DFT results

compound & system & functional & remark & initial-state O 1s binding-energy shift (relative to its element's mean in the defect-free film) [eV] & initial-state O 1s binding-energy shift (relative to the same atom without the defect) [eV] \\
\hline
amorphous InGaZnO4 (cooled at 3 K/ps) & O atom (bonded to 1 In, 1 Ga and 2 Zn; 3.50 Å from the defect) at interstitial H (charge +1; as a hydroxyl; nearest metals Zn at 2.4 Å, Zn at 2.5 Å, In at 2.6 Å, Ga at 2.9 Å and In at 3.0 Å) & r²SCAN & not checked against measurements; a learned potential made the glass; includes a lasting rearrangement of the glass; without the cell's charged background, about 0.2 eV higher per unit of positive charge; with the core hole its sign may differ & 0.25 & 0.08 \\